* scandium zirconium carbide Sc₄ZrC₄ in I4/m, no. 87: r2SCAN meta-GGA E_form -0.54 eV atom⁻¹
* ordered Zr₀.₅Ti₀.₅Te₂ in P2/m, no. 10: r2SCAN+rVV10 E_form -0.93 eV atom⁻¹
* orthorhombic ErP₅O₁₄: r2SCAN meta-GGA E_form -2.54 eV atom⁻¹
* NaInO2 in R-3m, no spin: r2SCAN meta-GGA E_form -1.89 eV atom⁻¹
* ZnSBr₂ in P2, no. 3: r2SCAN meta-GGA E_form -0.77 eV atom⁻¹
* LuB₃C₃ in P6₃/mcm, no. 193: r2SCAN meta-GGA E_form -0.34 eV atom⁻¹
* W2TeSe3 in Cmce: r2SCAN+rVV10 E_form -0.46 eV atom⁻¹
* CsAl2SbTe2 in P-4m2: HSE06+D3 E_form -0.66 eV atom⁻¹
* barium iridium antimonide BaIr₄Sb₁₂ in Im-3, no. 204: r2SCAN meta-GGA E_form -0.45 eV atom⁻¹
* magnesium zinc oxide Mg₄Zn₃O₇ in I4/mmm, no. 139: r2SCAN meta-GGA E_form -2.36 eV atom⁻¹
* Cs₃TlLa₄Ta₄WO₂₁ in Pm, no. 6: DFT (PBEsol) E_form -2.82 eV atom⁻¹
* yttrium platinum boride YPt₄B in P6/mmm, no. 191: r2SCAN meta-GGA E_form -0.84 eV atom⁻¹
* LiB₁₁C₃ in Ima2, no. 46: r2SCAN meta-GGA E_form -0.18 eV atom⁻¹
* silver mercury gallium selenide AgHg₂GaSe₄ in I-4, no. 82: HSE06 hybrid DFT E_form -0.44 eV atom⁻¹
* calcium gadolinium terbium nitride CaGd₃Tb₄N₈ in R-3m, no. 166: r2SCAN meta-GGA E_form -1.71 eV atom⁻¹
* scandium hafnium nitride Sc₂HfN₃ in P6₃/mmc, no. 194: r2SCAN meta-GGA E_form -2.09 eV atom⁻¹
* barium scandium titanium oxide Ba₃ScTi₂O₉ in Cmcm, no. 63: r2SCAN+U E_form -3.35 eV atom⁻¹
* scandium molybdenum germanide ScMoGe in P4/nmm, no. 129: r2SCAN meta-GGA E_form -0.56 eV atom⁻¹
* W₈Fe₂Al intermetallic in P4/nmm, no. 129: r2SCAN meta-GGA E_form 0.00 eV atom⁻¹
* Na₂Ge₃P₃ in C2/m, no. 12: r2SCAN meta-GGA E_form -0.32 eV atom⁻¹
* manganese titanium nitride Mn₂Ti₇N₉ in Fm-3m, no. 225: r2SCAN meta-GGA E_form -1.62 eV atom⁻¹
* Zn₄PSeSCl in I-4, no. 82: HSE06 hybrid DFT E_form -0.78 eV atom⁻¹
* AgInSeS in I2₁2₁2₁, no. 24: r2SCANh E_form -0.59 eV atom⁻¹
* barium lanthanum oxide BaLa₂O₄ in Fd-3m, no. 227: r2SCAN meta-GGA E_form -3.42 eV atom⁻¹